{"formula": "Ni9Sn2S2", "sg": "I-4m2, tetragonal", "measured": "Ni9Sn2S2 (tetragonal, I4/mmm): density 7.992 g/cm³ (173 K, X-ray density)", "xc": "r2SCAN", "shear modulus μ [GPa]": 64.7, "elastic modulus (E) [GPa]": 172, "Poisson ratio": 0.33, "volumetric mass density [g cm⁻³]": 8.21, "hydrostatic bulk modulus [GPa]": 164, "universal anisotropy index A^U": 0.07}
{"formula": "Ca2Pd3AuAl4", "sg": "P-4m2, tetragonal", "xc": "r2SCAN", "shear modulus μ [GPa]": 19.7, "elastic modulus (E) [GPa]": 55.1, "Poisson ratio": 0.40, "volumetric mass density [g cm⁻³]": 6.07, "hydrostatic bulk modulus [GPa]": 91.9, "universal anisotropy index A^U": 1.5}
{"formula": "K2Cu3As4O12", "sg": "C2/m", "xc": "r2SCAN", "shear modulus μ [GPa]": 26.3, "elastic modulus (E) [GPa]": 67.0, "Poisson ratio": 0.27, "volumetric mass density [g cm⁻³]": 4.28, "hydrostatic bulk modulus [GPa]": 39.3, "universal anisotropy index A^U": 2.6}
{"formula": "V2Al", "sg": "I4/mmm, tetragonal", "xc": "r2SCAN", "shear modulus μ [GPa]": 90.0, "elastic modulus (E) [GPa]": 218, "Poisson ratio": 0.21, "volumetric mass density [g cm⁻³]": 5.05, "hydrostatic bulk modulus [GPa]": 126, "universal anisotropy index A^U": 0.85}
{"formula": "Ba2InAl4Ge3", "sg": "P-4m2", "xc": "r2SCAN", "shear modulus μ [GPa]": 22.9, "elastic modulus (E) [GPa]": 60.1, "Poisson ratio": 0.31, "volumetric mass density [g cm⁻³]": 4.95, "hydrostatic bulk modulus [GPa]": 53.3, "universal anisotropy index A^U": 1.4}
{"formula": "LaLu3S6", "sg": "P21/m, monoclinic", "xc": "r2SCAN", "shear modulus μ [GPa]": 39.6, "elastic modulus (E) [GPa]": 102, "Poisson ratio": 0.28, "volumetric mass density [g cm⁻³]": 6.20, "hydrostatic bulk modulus [GPa]": 78.4, "universal anisotropy index A^U": 0.19}
{"formula": "3R-tantalum(IV) sulfide", "measured": "TaS2 (2s, P63/mmc): density 6.93 g/cm³ (x-ray)", "xc": "r2SCAN+rVV10", "shear modulus μ [GPa]": 33.3, "elastic modulus (E) [GPa]": 83.0, "Poisson ratio": 0.24, "volumetric mass density [g cm⁻³]": 6.91, "hydrostatic bulk modulus [GPa]": 37.8, "universal anisotropy index A^U": 6.6}
{"formula": "LaPd6Al12", "sg": "R-3m", "xc": "r2SCAN", "shear modulus μ [GPa]": 49.5, "elastic modulus (E) [GPa]": 130, "Poisson ratio": 0.31, "volumetric mass density [g cm⁻³]": 5.65, "hydrostatic bulk modulus [GPa]": 115, "universal anisotropy index A^U": 0.76}
{"formula": "LaPdCu2Ga2", "sg": "Cmmm", "xc": "r2SCAN", "shear modulus μ [GPa]": 41.2, "elastic modulus (E) [GPa]": 110, "Poisson ratio": 0.33, "volumetric mass density [g cm⁻³]": 8.20, "hydrostatic bulk modulus [GPa]": 107, "universal anisotropy index A^U": 0.26}
{"formula": "Hf3Zr3GaBi2", "sg": "P-62m, hexagonal", "xc": "r2SCAN", "shear modulus μ [GPa]": 58.1, "elastic modulus (E) [GPa]": 149, "Poisson ratio": 0.28, "volumetric mass density [g cm⁻³]": 10.7, "hydrostatic bulk modulus [GPa]": 111, "universal anisotropy index A^U": 0.15}
{"formula": "Sc5Si2Se2", "sg": "Cmce, orthorhombic", "xc": "r2SCAN", "shear modulus μ [GPa]": 52.5, "elastic modulus (E) [GPa]": 131, "Poisson ratio": 0.25, "volumetric mass density [g cm⁻³]": 4.20, "hydrostatic bulk modulus [GPa]": 87.3, "universal anisotropy index A^U": 0.38}
{"formula": "ZrAuGe2", "sg": "I4/mmm, tetragonal", "xc": "r2SCAN", "shear modulus μ [GPa]": 53.8, "elastic modulus (E) [GPa]": 141, "Poisson ratio": 0.31, "volumetric mass density [g cm⁻³]": 9.93, "hydrostatic bulk modulus [GPa]": 122, "universal anisotropy index A^U": 0.35}
{"formula": "NbSiAs", "sg": "P4/nmm, tetragonal", "xc": "r2SCAN", "shear modulus μ [GPa]": 103, "elastic modulus (E) [GPa]": 255, "Poisson ratio": 0.23, "volumetric mass density [g cm⁻³]": 6.69, "hydrostatic bulk modulus [GPa]": 160, "universal anisotropy index A^U": 0.27}
{"formula": "fergusonite erbium orthotantalate", "sg": "C2/c, monoclinic", "xc": "r2SCAN", "shear modulus μ [GPa]": 80.7, "elastic modulus (E) [GPa]": 209, "Poisson ratio": 0.30, "volumetric mass density [g cm⁻³]": 9.54, "hydrostatic bulk modulus [GPa]": 171, "universal anisotropy index A^U": 0.35}
{"formula": "Co4ZnGe6", "sg": "I-42m, tetragonal", "xc": "r2SCAN", "shear modulus μ [GPa]": 75.0, "elastic modulus (E) [GPa]": 192, "Poisson ratio": 0.28, "volumetric mass density [g cm⁻³]": 7.73, "hydrostatic bulk modulus [GPa]": 145, "universal anisotropy index A^U": 0.35}
{"formula": "Rb2Pd3S4", "sg": "Fddd, orthorhombic", "xc": "r2SCAN", "shear modulus μ [GPa]": 10.8, "elastic modulus (E) [GPa]": 28.6, "Poisson ratio": 0.32, "volumetric mass density [g cm⁻³]": 4.57, "hydrostatic bulk modulus [GPa]": 22.9, "universal anisotropy index A^U": 0.91}
{"formula": "Pd2TeO6", "sg": "P42/mnm, tetragonal", "xc": "r2SCAN", "shear modulus μ [GPa]": 67.6, "elastic modulus (E) [GPa]": 182, "Poisson ratio": 0.35, "volumetric mass density [g cm⁻³]": 7.02, "hydrostatic bulk modulus [GPa]": 195, "universal anisotropy index A^U": 1.6}
{"formula": "Co2PdTa4S12", "sg": "C2/m, monoclinic", "xc": "r2SCAN+rVV10", "shear modulus μ [GPa]": 20.8, "elastic modulus (E) [GPa]": 54.0, "Poisson ratio": 0.30, "volumetric mass density [g cm⁻³]": 6.16, "hydrostatic bulk modulus [GPa]": 36.2, "universal anisotropy index A^U": 11}
{"formula": "La3Cu2", "sg": "I4/mmm, tetragonal", "xc": "r2SCAN", "shear modulus μ [GPa]": 20.3, "elastic modulus (E) [GPa]": 52.4, "Poisson ratio": 0.29, "volumetric mass density [g cm⁻³]": 6.70, "hydrostatic bulk modulus [GPa]": 40.9, "universal anisotropy index A^U": 0.07}
{"formula": "Sr3Ga8Al3", "sg": "Immm", "xc": "r2SCAN", "shear modulus μ [GPa]": 26.0, "elastic modulus (E) [GPa]": 67.5, "Poisson ratio": 0.30, "volumetric mass density [g cm⁻³]": 5.13, "hydrostatic bulk modulus [GPa]": 55.3, "universal anisotropy index A^U": 0.88}
{"formula": "Ca2MgIn9", "sg": "P4/mmm, tetragonal", "xc": "r2SCAN", "shear modulus μ [GPa]": 17.1, "elastic modulus (E) [GPa]": 45.3, "Poisson ratio": 0.32, "volumetric mass density [g cm⁻³]": 6.23, "hydrostatic bulk modulus [GPa]": 42.5, "universal anisotropy index A^U": 0.19}
{"formula": "ErCr4Al8", "sg": "I4/mmm", "xc": "r2SCAN", "shear modulus μ [GPa]": 86.6, "elastic modulus (E) [GPa]": 201, "Poisson ratio": 0.16, "volumetric mass density [g cm⁻³]": 4.69, "hydrostatic bulk modulus [GPa]": 98.3, "universal anisotropy index A^U": 0.07}
{"formula": "Lu4Hf3O12", "sg": "P-1, triclinic", "xc": "r2SCAN", "shear modulus μ [GPa]": 83.3, "elastic modulus (E) [GPa]": 217, "Poisson ratio": 0.30, "volumetric mass density [g cm⁻³]": 9.94, "hydrostatic bulk modulus [GPa]": 184, "universal anisotropy index A^U": 0.40}
{"formula": "lithium cobalt orthosilicate", "sg": "Pna21, orthorhombic", "xc": "r2SCAN+U", "shear modulus μ [GPa]": 47.1, "elastic modulus (E) [GPa]": 122, "Poisson ratio": 0.29, "volumetric mass density [g cm⁻³]": 3.34, "hydrostatic bulk modulus [GPa]": 96.3, "universal anisotropy index A^U": 0.08}
{"formula": "dirubidium tetrachlorochromate", "sg": "I4/mmm, tetragonal", "measured": "Rb2CrCl4 (phase not stated): density 2.91 g/cm³", "xc": "r2SCAN+U+rVV10", "shear modulus μ [GPa]": 9.7, "elastic modulus (E) [GPa]": 25.8, "Poisson ratio": 0.33, "volumetric mass density [g cm⁻³]": 3.06, "hydrostatic bulk modulus [GPa]": 25.0, "universal anisotropy index A^U": 1.7}
{"formula": "Ga2TeS2", "sg": "Cc", "xc": "r2SCAN+rVV10", "shear modulus μ [GPa]": 20.2, "elastic modulus (E) [GPa]": 50.3, "Poisson ratio": 0.25, "volumetric mass density [g cm⁻³]": 4.34, "hydrostatic bulk modulus [GPa]": 31.1, "universal anisotropy index A^U": 0.64}
{"formula": "perovskite terbium scandate", "xc": "r2SCAN", "shear modulus μ [GPa]": 90.1, "elastic modulus (E) [GPa]": 232, "Poisson ratio": 0.29, "volumetric mass density [g cm⁻³]": 6.79, "hydrostatic bulk modulus [GPa]": 178, "universal anisotropy index A^U": 0.13}
{"formula": "CuGaSn", "sg": "F-43m", "xc": "r2SCAN", "shear modulus μ [GPa]": 25.2, "elastic modulus (E) [GPa]": 68.5, "Poisson ratio": 0.36, "volumetric mass density [g cm⁻³]": 7.39, "hydrostatic bulk modulus [GPa]": 80.7, "universal anisotropy index A^U": 0.00}
{"formula": "V4Mn5Si", "sg": "P4/mmm, tetragonal", "xc": "r2SCAN", "shear modulus μ [GPa]": 88.2, "elastic modulus (E) [GPa]": 205, "Poisson ratio": 0.16, "volumetric mass density [g cm⁻³]": 6.43, "hydrostatic bulk modulus [GPa]": 99.8, "universal anisotropy index A^U": 0.23}
{"formula": "Sc3SbTe2", "sg": "C2/c, monoclinic", "xc": "r2SCAN+rVV10", "shear modulus μ [GPa]": 38.4, "elastic modulus (E) [GPa]": 97.2, "Poisson ratio": 0.27, "volumetric mass density [g cm⁻³]": 5.62, "hydrostatic bulk modulus [GPa]": 69.4, "universal anisotropy index A^U": 1.5}
{"formula": "Co3Ga2Ge2", "sg": "Immm, orthorhombic", "xc": "r2SCAN", "shear modulus μ [GPa]": 75.5, "elastic modulus (E) [GPa]": 195, "Poisson ratio": 0.29, "volumetric mass density [g cm⁻³]": 8.43, "hydrostatic bulk modulus [GPa]": 152, "universal anisotropy index A^U": 0.16}
{"formula": "alpha-yttrium trialuminide", "measured": "YAl3 (phase not stated): density 3.613 g/cm³ (X-ray density)", "xc": "r2SCAN", "shear modulus μ [GPa]": 44.9, "elastic modulus (E) [GPa]": 112, "Poisson ratio": 0.25, "volumetric mass density [g cm⁻³]": 3.59, "hydrostatic bulk modulus [GPa]": 73.4, "universal anisotropy index A^U": 1.5}